| Formula | Theory | Remark | Result |
|---|---|---|---|
| film of HfIr3(110) on AlF3(10-14) | r²SCAN+rVV10 | - | shortest interatomic distance across the interface 2.06 Å; potential step due to the interface dipole -2.11 eV |
| film of Cu(111) on Li3As(0001) | r²SCAN+rVV10 | - | shortest interatomic distance across the interface 2.32 Å; potential step due to the interface dipole 2.79 eV |
| Pd3Sn(100) contact to KZnF3(100) | r²SCAN+rVV10 with HSE06 band edges | this method failed a lab check: a barrier's change between two metals on one substrate | Schottky barrier height for electrons 3.49 eV; Schottky barrier height for holes 2.89 eV |
| film of Fe(110) on AlGaAs2(100) [zincblende (110)] | r²SCAN+rVV10 | this method failed a lab check: work of separation | ideal work of separation 2.67 J m⁻² |
| Pd4S(001) contact to RbCaF3(100) | r²SCAN+rVV10 with HSE06 band edges | this method failed a lab check: a barrier's change between two metals on one substrate | Schottky barrier height for electrons 3.71 eV; Schottky barrier height for holes 5.01 eV |
| R-3m RbHoS2(10-14) on P3221 SiO2(10-10) | r²SCAN+rVV10 with HSE06 band edges | 4f levels left out | valence-band offset (RbHoS2 minus SiO2) 4.50 eV; conduction-band offset (RbHoS2 minus SiO2) -0.208 eV |
| SmRh(111) contact to Te2O5(10-1), coincidence cell 2 | r²SCAN+rVV10 with HSE06 band edges | this method failed a lab check: a barrier's change between two metals on one substrate; 4f levels left out | Schottky barrier height for electrons 0.252 eV; Schottky barrier height for holes 3.08 eV |
| film of Hf3Ge2(110) on GeS(001) | r²SCAN+rVV10 | this method failed a lab check: work of separation | ideal work of separation 2.45 J m⁻² |
| Fm-3m GeTe(100) on F-43m ZnS(110) | r²SCAN+rVV10 with HSE06 band edges | - | valence-band offset (GeTe minus ZnS) 1.89 eV; conduction-band offset (GeTe minus ZnS) -1.23 eV |
| film of Pd4Se(001) on Si(100) | r²SCAN+rVV10 | this method failed a lab check: work of separation | ideal work of separation 3.93 J m⁻² |
| film of Zr2InN(10-10) on CuInS2(101) | r²SCAN+rVV10 | this method failed a lab check: work of separation | ideal work of separation 1.66 J m⁻² |
| Na2O(111)–Ag(111) interface | r²SCAN+rVV10 with HSE06 band edges | - | Schottky barrier height for electrons 2.49 eV |
| a-SiO1.22N0.52/GaN stack | r²SCAN with hybrid band edges | a learned potential made the glass | valence-band offset (GaN minus SiO1.22N0.52) 0.194 eV |
| P21/c La2Si2O7(011) on Fm-3m LiBr(110), fit 2 | r²SCAN+rVV10 | - | ideal work of separation 1.02 J m⁻²; shortest interatomic distance across the interface 1.91 Å; potential step due to the interface dipole -3.34 eV |
| film of Tm(10-11) on LaCu2(10-11) | r²SCAN+rVV10 | - | ideal work of separation 2.26 J m⁻²; shortest interatomic distance across the interface 2.62 Å; contact potential difference 0.185 eV |
| TaSi2/InGaP2(001) metal-semiconductor junction | DFT-r2SCAN | - | interface energy per unit area 1.38 J m⁻² |